Calculated properties

Q: What does TPSS give for tetragonal Ba₃SrBr₄I₄ (I4mm) (remark: doubtful: it includes the strain energy of another functional's geometry)?
A: The BaBrI–SrBrI mixing energy (P4/nmm endmembers as reference) is 3.061 meV per atom.